First-principles data

| compound | system | method | remark | result |
|---|---|---|---|---|
| monoclinic hafnium oxide | Mg incorporated on the Hf sublattice, charge 0 | DFT (r2SCAN) | - | net Bader charge of one hafnium atom located 3.7 Å from the centre of the defect 2.61 e; net Bader charge of one hafnium atom located 3.8 Å from the centre of the defect 2.63 e; net Bader charge of one oxygen atom located 4.5 Å from the centre of the defect -1.31 e |
| a-In–Ga–Zn–O with cation ratio In:Ga:Zn = 2:2:1 | Ga atom (bonded to 4 O at 1.85 to 1.89 Å), defect-free, quenched sample 2 | DFT (r2SCAN) | such values missed their lab check; a learned potential made the glass | ⁷¹Ga QCC (C_Q) -16.1 MHz; η (EFG) 0.47 |
| polar orthorhombic (Pca21) ZrO2 with Lu on 3.12% of the cation sites and Ta on 3.12% of the cation sites | stress-free, one quasi-random Zr30LuTaO64 cell, single domain, axis 1 the long one and 3 along the polarization as counted from fluorite | DFT (r2SCAN) | not checked against measurements | elastic stiffness C11 347 GPa; elastic stiffness C22 385 GPa; elastic stiffness C33 377 GPa; elastic stiffness C23 125 GPa; elastic stiffness C13 100 GPa; elastic stiffness C12 133 GPa |
| Al(Me-amd)I adsorbed on Al/Sc-terminated Al3Sc(111) | Me-amd: N,N'-dimethylacetamidinate | RPBE//rev-vdW-DF2 | the same calculation in rev-vdW-DF2 missed its lab check | E_f [Al(s)/CH4(g)/NH3(g)/HI(g)/H2(g) references] 2.93 eV |